At the r2SCAN meta-GGA level, the Ti6Mo2Ge (5-1-43) surface (R-3) shows a surface energy σ of 2.07 J m⁻².
According to r2SCAN meta-GGA, the SrCoP (101) surface (I41md) has a surface energy σ of 0.90 J m⁻².
At the r2SCAN meta-GGA level, the CeFe2BeB5 (011) surface (Imm2) shows a surface energy σ of 2.21 J m⁻².
According to r²SCAN+U, the Mn4TiTc3O12 (01-12) surface (R3c) (remark: may be polar) has a surface energy σ of 1.50 J m⁻².
According to r2SCAN meta-GGA, the (10-10) surface of Na3PbTi2(CN2)6 (P-31m) has a surface energy σ of 0.37 J m⁻².
At the r2SCAN meta-GGA level, the Cs7Sc4VS12 (10-11) surface (P3m1) shows a surface energy σ of 0.23 J m⁻².
According to r2SCAN meta-GGA, the ScNiCuAl (110) surface (F-43m) (no spin) has a surface energy σ of 1.52 J m⁻².
At the r2SCAN meta-GGA level, the (10-13) surface of hexagonal MnPtGa (P63/mmc) shows a surface energy σ of 1.33 J m⁻².
According to r2SCAN meta-GGA, the Co3Ni4Pd (0001) surface (R-3m) has a surface energy σ of 1.97 J m⁻².
According to r2SCAN meta-GGA, the Mn2Rh2H (110) surface (Cmce) has a surface energy σ of 1.86 J m⁻².
According to r²SCAN+rVV10, the (10-10) surface of V3Tc3MnRu (R-3m) has a surface energy σ of 3.46 J m⁻².
At the r2SCAN meta-GGA level, the Mn4SiB (11-20) surface (P3m1) (remark: perhaps lowered by a distortion) shows a surface energy σ of 1.38 J m⁻².
According to r²SCAN+rVV10, the Cs2MgTe2 (010) surface (Ibam) has a surface energy σ of 0.18 J m⁻².
At the r2SCAN meta-GGA level, the TiNi9Si2 (113) surface (P4/mmm) (no spin) shows a surface energy σ of 2.23 J m⁻².
At the r2SCAN meta-GGA level, the HfRu3 (111) surface (Pm-3m) shows a surface energy σ of 2.25 J m⁻².
At the r²SCAN+U level, the FeScO3 (10-10) surface (P63/mmc) shows a surface energy σ of 1.28 J m⁻².
According to r2SCAN meta-GGA, the pyrochlore cadmium pyrotantalate (331) surface has a surface energy σ of 1.43 J m⁻².
At the r2SCAN meta-GGA level, the Ca2RuTcO6 (211) surface (P21/c) shows a surface energy σ of 1.48 J m⁻².
At the r²SCAN+rVV10 level, the PtSnSe3 (001) surface (Pnma) shows a surface energy σ of 0.27 J m⁻².
At the r2SCAN meta-GGA level, the Th5Co2Pd13 (110) surface (C2/m) (no spin) shows a surface energy σ of 1.56 J m⁻².
According to r2SCAN meta-GGA, the Nb4V3Mn11 (10-14) surface (P-3m1) has a surface energy σ of 2.21 J m⁻².
According to r2SCAN meta-GGA, the thorium silicate (310) surface (I41/amd) has a surface energy σ of 1.12 J m⁻².
At the r2SCAN meta-GGA level, the spinel zinc thiochromite (111) surface shows a surface energy σ of 1.03 J m⁻².
According to r2SCAN meta-GGA, the Mg3InN3 (11-20) surface (R3m) has a surface energy σ of 1.47 J m⁻².
At the r2SCAN meta-GGA level, the CaAlIO6 (11-22) surface (P312) shows a surface energy σ of 1.27 J m⁻².
According to r2SCAN meta-GGA, the Ag2MnCO2F6 (1-11) surface (P-1) has a surface energy σ of 0.14 J m⁻².
According to r²SCAN+rVV10, the Bi2Tc2O7 (211) surface (Fd-3m) has a surface energy σ of 1.32 J m⁻².
According to DFT (PBEsol), the Nb4MoAs4 (110) surface (I4/m) has a surface energy σ of 1.03 J m⁻².
At the DFT (PBEsol) level, the (100) surface of Fe6Al2C (Fm-3m) shows a surface energy σ of 2.57 J m⁻².
At the r2SCAN meta-GGA level, the (11-21) surface of NaRaP (P-62m) (remark: may be polar) shows a surface energy σ of 0.56 J m⁻².
At the r²SCAN+rVV10 level, the (10-17) surface of LiGeTe2 (R-3m) shows a surface energy σ of 0.43 J m⁻².
According to r2SCAN meta-GGA, the (201) surface of Cs3SI (Pnma) has a surface energy σ of 0.14 J m⁻².